Calculated properties

surface step CH2C(O)CCHCHC* + O* → CHC(O)CCHCHC* + OH* on the (111) face of platinum by RPBE//rev-vdW-DF2 => ETS − EIS, with the reactants adsorbed separately as the initial state 1.10 eV
HfN (Fm-3m), Rh migration by the interstitial mechanism by DFT-r2SCAN (remark: not checked against measurements) => migration barrier in all three dimensions 0.94 eV, solution energy at the highest saddle point, relative to bulk Rh 9.08 eV, energy of the true interstitial relative to the lowest-energy configuration, in which it occupies a host site 0.65 eV, activation energy for migration as a true interstitial, with no stop on a host atom's site 0.29 eV
wurtzite GaN with Mg on 12.5% of the cation sites and Sn on 12.5% of the cation sites, stress-free, one quasi-random Ga36Mg6Sn6N48 cell, uniform polarization reversal through the layered hexagonal structure by DFT-r2SCAN (remark: the same calculation in r2SCAN+rVV10 missed its lab check; real films switch at far lower fields) => intrinsic Ec from the steepest slope of the path (forward) 33.2 MV/cm, intrinsic switching field from the maximum slope of the energy path, backward 33.2 MV/cm
amorphous In2O3, O atom (bonded to 4 In; 3.04 Å from the defect) at an O vacancy (charge +2; the missing O was bonded to 3 In; nearest metals In at 2.3 Å, In at 2.3 Å, In at 2.6 Å, In at 3.0 Å and In at 3.5 Å) by LAK on r2SCAN geometries (remark: such values missed their lab check; a learned potential made the glass; includes a lasting rearrangement of the glass) => ¹⁷O NMR quadrupolar coupling parameter C_Q 1.96 MHz
N2O adsorbed on Ru(0001) precovered with trimethylenemethane at 2.9 per nm², 1.02 nm² cell, tmm: trimethylenemethane by rev-vdW-DF2 => net Bader charge of the adsorbate -1.27 e, adsorption-induced work function change 0.47 eV, highest harmonic wavenumber of the adsorbate 910 1/cm
pristine Cu2O (111) facet, Cl atom (in Cl3Si; bonded to Si, and to Cu of the surface) of reacted SiCl4 (split into Cl3Si (on Cu and O) and Cl (on Cu)), at a coverage of 0.81/nm² by r2SCAN ΔSCF on r2SCAN+rVV10 geometries (remark: not checked against measurements; another termination may be more stable; the surface is metastable, as it has a lower form; includes a rearrangement of the slab; other products may be lower; less sure, as electrons probably drifted into a level that the hole pulls down) => Cl 2p3/2 binding energy shift relative to Cl bonded to Si in gas-phase SiCl4 -0.83 eV, final-state effect on the Cl 2p3/2 core-electron binding energy shift from Cl bonded to Si in gaseous SiCl4 -2.01 eV
GeH(SiH3)(OH)-SiH3 + HF2⁻ + NH4⁺ reaction (aqueous, Ge-Si cleavage, SiGe cluster model), explicit solvation by 3 extra waters, 1 molar etchant in preassociated form, direct channel, not via an adduct by ωB97M-V/SMD//B3LYP-D4 (remark: this method missed its lab check; ωB97M-V's barriers for Ge and SiGe are far above those from measured etch rates) => gas-phase electronic term ΔE‡_gas of the Gibbs energy of activation at 25 °C 134.2 kJ mol⁻¹, implicit solvation contribution to the free energy barrier at 25 °C -32.1 kJ mol⁻¹, zero-point energy contribution to the Gibbs free energy of activation at 25 °C -6.7 kJ mol⁻¹, thermal enthalpy contribution to ΔG‡ at 25 °C 2.2 kJ mol⁻¹, contribution of the entropy of activation to ΔG‡ at 25 °C (−TΔS‡) 46.3 kJ mol⁻¹
luzonite-type Ga0.75Al0.25As, Re on the Al site, ordered phase of the alloy by r2SCAN with HSE06 band edges (remark: spin-orbit coupling matters here, and is left out; less sure for a partly filled d or f shell; a charge may not be stable) => (+2/+1) defect level above the top of the valence band 0.07 eV, (+2/+1) defect level below the bottom of the conduction band 1.60 eV, (0/-1) defect level above the top of the valence band 1.63 eV, (0/-1) defect level below the bottom of the conduction band 0.04 eV
(0001) surface of β-Si3N4 with NH2 and NH coverages of 6.0 and 6.0 nm⁻², C atom (in a molecule with no bond to the surface; bonded to 3 H and C; one of 3 alike) of intact adsorbed (2,4-dimethylpentadienyl)(ethylcyclopentadienyl)ruthenium, at a coverage of 0.67/nm² by r2SCAN ΔSCF on r2SCAN+rVV10 geometries (remark: its lab check passed, but had no case like this) => C 1s binding energy (referenced to the vacuum level of the adsorbate-free surface, calibrated to one measured line) 289.77 eV
an O vacancy with added S near the interface of amorphous SiO2 on amorphous InGaZnO4, 0.8 Å into the amorphous InGaZnO4 from interface 1 by DFT-r2SCAN (remark: one site in one model; a metastable level in HSE06; the glass itself may hold the carrier; the passivant doesn't stay bonded at the defect; includes a wider rearrangement of the stack; an unsure charge correction; its depth differs with its charge; the same calculation in HSE06 missed its lab check) => (+5/+4) charge transition level above the VBM of amorphous InGaZnO4 0.83 eV
α-quartz SiO2(0001) with 9.7 F per nm², after adsorbing 4.2 HF per nm², reaction HF(g) → HF(surface, split or whole), 1.44 nm² cell by rev-vdW-DF2//r2SCAN+rVV10 (remark: not checked against measurements; a rebuilt layer, which a real surface needn't reach) => mean ΔE_rxn from zero up to this coverage -0.53 eV, mean ΔE_rxn from 2.8 nm⁻² up to this coverage -0.57 eV
reaction Si2H6* → 2 SiH3* on Rh(111) precovered with 1.3 hfac per nm², 1.57 nm² cell, hfac: hexafluoroacetylacetonate by harmonic transition-state theory on optB88-vdW//rev-vdW-DF2 (remark: the same calculation in rev-vdW-DF2 missed its lab check on clean surfaces' barriers; the path may rise further; only an estimate, as no saddle converged; further bonds break past the saddle) => log10 of the reverse rate coefficient in s⁻¹ per surface site at 300 °C, for unit coverages of the reacting species -25.3, log10 of the reactive uptake coefficient at 300 °C, excluding site blocking by the layer -2.1
isolated GaN(0001) slab of 6 cation planes built from the P6_3mc wurtzite phase, 2×2 surface unit cell (35 Å²) with 2 each of OH⁻ and H⁺ adsorbed on the positive and negative sides, respectively by r2SCAN on r2SCAN+rVV10 geometries (remark: not checked against measurements; unsure, as the film's gap is nearly or fully closed in r2SCAN+rVV10; sensitive to the arrangement of H) => E_vac at the face with positive polarisation charge referenced to E_vac at the face with negative polarisation charge -3.06 eV
amorphous phase of In-Ga-Zn-O with 3:2:1 cation stoichiometry, O atom (bonded to 3 In and 1 Ga; 3.46 Å from the defect) at an O vacancy holding two H (charge +2; as one H on metal and a hydroxyl; the missing O was bonded to 2 In and 2 Ga; nearest metals Ga at 1.7 Å, In at 2.3 Å, In at 2.4 Å, Ga at 2.6 Å and In at 3.5 Å) by HSE06 on r2SCAN geometries (remark: such values missed their lab check; a learned potential made the glass) => ¹⁷O NMR quadrupolar coupling parameter C_Q 3.03 MHz
cubic Y2O3 (Ia-3), Ge on Y's site, on the Y site with 6 O neighbours at a mean 2.28 Å, net spin 1 μB at charge 0 and 0 μB at charge -1 by DFT-HSE06 (remark: one charge is never the lowest (negative U); the host also self-traps holes; such energies were too low in their lab check) => Eem for hole capture at q = -1 (vertical, if radiative) 1.66 eV, vertical absorption energy for exciting a valence band electron to the defect at charge 0 4.67 eV
reduced-density amorphous InGaZnO4 (ρ = 5.53 g cm⁻³), In atom (bonded to 5 O; to 6 O without the defect; 2.43 Å from the defect) at an O vacancy holding two H (charge 0; as two H on metals; the missing O was bonded to 3 In and 1 Ga; nearest metals Ga at 1.9 Å, In at 2.3 Å, In at 2.4 Å, In at 2.8 Å and Zn at 3.3 Å) by DFT-r2SCAN (remark: such values missed their lab check, which had only other elements; a learned potential made the glass; includes a lasting rearrangement of the glass) => ¹¹⁵In nuclear quadrupole coupling constant (C_Q) -263 MHz, ηQ 0.48